Computed values

Q: What does Boltzmann equation in r²SCAN+rVV10 give for rhombohedral Ag₃SnTe₃ in R3̄?
A: The mean width of the phonons, as a share of their frequency, in r2SCAN with dispersion forces at 300 K is 11.5 %.

Q: What does Boltzmann equation in r²SCAN+rVV10 give for rhombohedral SSb₂Se₂ in R3̄m?
A: The mean width of the phonons, as a share of their frequency, in r2SCAN with dispersion forces at 300 K is 16.8 %.

Task: estimate the Boltzmann equation in r²SCAN+rVV10 result for Y5CuTe4 in C2/m (temperature: 300).
Answer: mean width of the phonons, as a share of their frequency, in r2SCAN with dispersion forces at 300 K 0.8 % and share of the lattice thermal conductivity that is tunnelling between modes at 300 K by the Boltzmann equation in r2SCAN 4.20 %

Task: estimate the Boltzmann equation in r²SCAN+rVV10 result for rhombohedral Bi₄CdGa₄S in R3m.
Answer: mean width of the phonons, as a share of their frequency, in r2SCAN with dispersion forces at 300 K 1.7 %

Task: estimate the Boltzmann equation in r²SCAN+rVV10 result for orthorhombic silver sulfide (Ag₂S) in Cmcm.
Answer: mean width of the phonons, as a share of their frequency, in r2SCAN with dispersion forces at 300 K 39.9 %

Task: estimate the Boltzmann equation in r²SCAN+rVV10 result for rhombohedral Bi₂GeTe₄ in R3̄m.
Answer: mean width of the phonons, as a share of their frequency, in r2SCAN with dispersion forces at 300 K 8.7 %

Task: estimate the Boltzmann equation in r²SCAN+rVV10 result for Hg4SeS3 in Pmn21.
Answer: mean width of the phonons, as a share of their frequency, in r2SCAN with dispersion forces at 300 K 15.8 %

Task: estimate the Boltzmann equation in r²SCAN+D4 result for As2SO6 in P21212.
Answer: mean width of the phonons, as a share of their frequency, in r2SCAN with dispersion forces at 300 K 15.5 %